DFT results

At the HSE06 level, C_Si–v_O in quartz (silicon(IV) oxide) (P3221) (net spin 0 μB at charge 0 and 1 μB at charge -1, in a metastable form at charge -1) shows a mass-weighted lattice relaxation ΔQ between the 0 and -1 charge states of 5.14 amu^½ Å and a largest atomic displacement between the 0 and -1 charge states of 0.59 angstrom.